MoF3⁻ formation by gas-phase elimination of atomic O from MoOF3⁻ by ωB97M-V//ωB97X-D3(BJ) (remark: not checked against measurements; a ground state's spin is unsure) -> dissociation energy at 0 K 6.99 eV
gas-phase dissociation TiCl3(OSiMe3)⁺ → TiCl3⁺ + OSiMe3 by ωB97M-V//ωB97X-D3(BJ) (remark: not checked against measurements) -> dissociation energy at 0 K 4.11 eV